Simulation summary

OH-terminated amorphous HfO2 (6.7 OH nm⁻²), reaction InCp → In* + C5H5* (InCp = (cyclopentadienyl)indium), 1.19 nm² supercell by rev-vdW-DF2//r2SCAN+rVV10 (remark: not checked against measurements; one patch of a glass that a learned potential made) -> energy change of reaction from isolated reactants to adsorbed products -0.14 eV
Ru (0001), bare, reaction Co(CO)3(NO) → Co(CO)3* + NO* at a full inhibitor layer of (dimethylamino)trimethylsilane (bound by SiMe3(NMe2) → SiC5H14N* + ½ H2; 1.9 per nm²), 1.57 nm² supercell by rev-vdW-DF2//r2SCAN+rVV10 (remark: not checked against measurements; the inhibitors move aside, over an unknown barrier) -> energy change of reaction from isolated reactants to adsorbed products -3.04 eV
W (110), bare, reaction Ru(EtCp)2 → C14H17Ru* + H* (by C-H scission; Ru(EtCp)2 = bis(ethylcyclopentadienyl)ruthenium) at a full inhibitor layer of butanethiol (bound by BuSH → C4H9S* + ½ H2; 6.1 per nm²), less one molecule per cell,, 1.48 nm² supercell by rev-vdW-DF2//r2SCAN+rVV10 (remark: not checked against measurements; the reference layer relaxed to a lower form) -> energy change of reaction from isolated reactants to adsorbed products 0.74 eV
OH-terminated amorphous SiO2 (4.1 OH nm⁻²), reaction O-H* + Ru(EtCp)2 → O-Ru(EtCp)* + EtCpH (Ru(EtCp)2 = bis(ethylcyclopentadienyl)ruthenium) at a full inhibitor layer of (tert-butyl)(dimethylamino)dimethylsilane (bound by SiMe2(tBu)(NMe2) + H* → SiC6H15* + C2H7N; 2.1 per nm²), less one molecule per cell,, 1.45 nm² supercell by ωB97M-V//r2SCAN+rVV10 (remark: not checked against measurements; one patch of a glass that a learned potential made; the slab has a lower form) -> energy change of reaction from isolated reactants to adsorbed products 1.16 eV, reaction energy from the separated reactants to the separated products 2.09 eV
Cu (100), bare, reaction Ru(EtCp)2 → C14H17Ru* + H* (by C-H scission; Ru(EtCp)2 = bis(ethylcyclopentadienyl)ruthenium), 1.01 nm² supercell by RPBE//r2SCAN+rVV10 (remark: not checked against measurements) -> energy change of reaction from isolated reactants to adsorbed products 1.51 eV
TiN (100), bare, reaction [C4H9S]* + MoO2Cl2 → Cl* + [C4H9S]MoO2Cl at a full inhibitor layer of butanethiol (bound by BuSH → C4H9S* + ½ H2; 5.6 per nm²), 1.78 nm² supercell by rev-vdW-DF2//r2SCAN+rVV10 (remark: not checked against measurements; other bonds change too; the reference layer relaxed to a lower form) -> reaction energy from the separated reactants to the separated products 1.39 eV
amorphous MoO3 with 4.1 OH/nm² (model of the native oxide on Mo), reaction Ru(EtCp)2 → C14H17Ru* + H* (by C-H scission; Ru(EtCp)2 = bis(ethylcyclopentadienyl)ruthenium) at a full inhibitor layer of bis(dimethylamino)dimethylsilane (bound by SiMe2(NMe2)2 + H* → SiC4H12N* + C2H7N; 2.0 per nm²), 1.46 nm² supercell by HSE06-D3(BJ)//r2SCAN+rVV10 (remark: not checked against measurements; one patch of a glass that a learned potential made) -> energy change of reaction from isolated reactants to adsorbed products -0.27 eV
Si(100)-(2×1), with one NH2 and one H on each dimer, and every NH2 on the same side of the row, reaction N-H* + HfCl4 → N-HfCl3* + HCl, 1.18 nm² cell by ωB97M-V//r2SCAN+rVV10 (remark: not checked against measurements) -> reaction energy from the separated reactants to the separated products 0.37 eV